DFT results

crystal & case & functional & remark & result \\
\hline
CaBr2(010) (Pnnm) on a Ca4As2O(001) (I4/mmm) substrate & - & r²SCAN+rVV10 with HSE06 band edges & - & valence band offset E_v(CaBr2) − E_v(Ca4As2O) -3.15 eV; conduction band offset E_c(CaBr2) − E_c(Ca4As2O) 0.87 eV \\
CuBSe2(101) (I-42d) on an InGaP2(112) (P-4m2) [zincblende (110)] substrate & - & r²SCAN+rVV10 & - & ideal work of separation 1.01 J m⁻²; shortest interatomic distance across the interface 2.16 angstrom; interface dipole -0.05 eV \\
TaPt3 on top of c-BN(110) & - & r²SCAN with HSE06 band edges & this method failed its lab check & electron barrier height 2.88 eV; hole barrier height 2.90 eV \\
W5Si3(100) (I4/mcm) on a FeNi3(100) (Pm-3m) substrate & - & r²SCAN+rVV10 & - & ideal work of separation 3.72 J m⁻²; shortest interatomic distance across the interface 2.36 angstrom; contact potential V_c -0.35 eV \\
B substituting for Si at the TiC(111)/4H-SiC(000-1) interface & 3.05×10¹⁴ cm⁻² & r2SCAN meta-GGA & a lone dopant may differ; an idealized interface; this method failed its lab check on Si and Ge & dopant-induced shift of the electron Schottky barrier 0.65 eV \\
monolayer arsenene on Mo(110) & - & r²SCAN+rVV10 with HSE06 band edges & this method failed a lab check: a barrier's change between two contacts, against spectra & electron barrier height 0.812 eV; hole barrier height 1.293 eV \\
AlN(11-20) (P6_3mc) on a MoN(11-20) (P6_3mc) substrate & - & r²SCAN+rVV10 & this method missed its lab check & bulk static dielectric constant of the film material along the film normal 7.74; bulk electronic dielectric constant of the film material normal to the interface 4.19 \\
PtS2/WS2 van der Waals heterostructure & - & HSE06 with r²SCAN's spin-orbit shift & - & calculated energy gap of WS2 2.044 eV; calculated energy gap of PtS2 2.621 eV \\
Fm-3m Mg2Ge(110) on R-3m Ba3V2O8(01-12) & - & r²SCAN+rVV10 & - & ideal work of separation 0.84 J m⁻²; shortest interatomic distance across the interface 2.01 angstrom; interface dipole 1.96 eV \\
interface of Si0.8125Ge0.1875 with Si, coherently strained to (110)-oriented Si0.8125Ge0.1875 & - & HSE06 + SOC & - & conduction band offset E_c(Si) − E_c(Si0.8125Ge0.1875) -0.098 eV; valence band offset E_v(Si0.8125Ge0.1875) − E_v(Si) 0.114 eV; calculated energy gap of Si0.8125Ge0.1875 1.055 eV; calculated energy gap of Si 1.071 eV \\
Nb2B3(010) (Cmcm) on a LaCu2(10-10) (P6/mmm) substrate & - & r²SCAN+rVV10 & - & ideal work of separation 3.77 J m⁻²; shortest interatomic distance across the interface 2.20 angstrom; contact potential V_c -0.03 eV \\
NbAu2(10-10) (P6/mmm) on AlInN2(010) (Pmc2_1) [wurtzite (10-10)] & - & r²SCAN+rVV10 with HSE06 band edges & this method failed a lab check: a barrier's change between two metals on one substrate & electron barrier height 0.31 eV; hole barrier height 2.21 eV \\
Rh(111) on top of corundum-structured In2O3(0001) & - & r²SCAN+rVV10 with HSE06 band edges & - & electron barrier height 0.23 eV \\
YF3(101) (Pnma) on a BaTe3(100) (P-42_1m) substrate & - & r²SCAN+rVV10 with HSE06 band edges & - & valence band offset E_v(YF3) − E_v(BaTe3) -6.45 eV; conduction band offset E_c(YF3) − E_c(BaTe3) 2.48 eV \\
Sb2S3(100) (Pnma) on a CoF2(100) (P4_2/mnm) substrate & - & r²SCAN+rVV10 with HSE06 band edges & - & valence band offset E_v(Sb2S3) − E_v(CoF2) 1.00 eV; conduction band offset E_c(Sb2S3) − E_c(CoF2) -2.19 eV \\
amorphous B0.5Si0.5O1.07N0.46 on GaN & - & r2SCAN meta-GGA & a learned potential made the glass & insulator mass density ρ 2.163 g/cm^3; gate dielectric optical permittivity ε_opt 2.497 \\